Simulation summary

compound & space group & functional & result \\
\hline
Rb3AgI4 & P-421c, No. 114 & r²SCAN+rVV10 & average volume per atom 39.9 Å3/atom \\
Cs3MnS4 & I-43m, No. 217 & DFT-PBE & crystal density 3.27 g/cm3; decomposition energy (negative if stable) 43 meV atom⁻¹; E_coh per atom 3.20 eV per atom \\
Ag2SnSe3 & Cmc21, No. 36 & DFT-HSE06 & theoretical smallest direct band-gap energy E_g,dir 0.69 eV \\
Al3CrO6 & R-3, No. 148 & DFT-PBE & modulus of elasticity in shear 133.1 GPa; modulus of elasticity 334 GPa \\